First-principles data

SrNiCuSi (P63mc, hexagonal); r2SCAN meta-GGA; density of states within about 0.2 eV of the Fermi level 0.407 states/eV per atom
Ga5Sb3S (P63/mcm, hexagonal); DFT (PBEsol); formation energy 0.00 eV/atom
FeIn (P6/mmm), spins parallel; r2SCAN meta-GGA; magnetic moment 1.18 μB/atom
SrGa2Te4 (Cccm, orthorhombic); GLLB-SC; hole mass (harmonic mean over directions) 0.309 m_e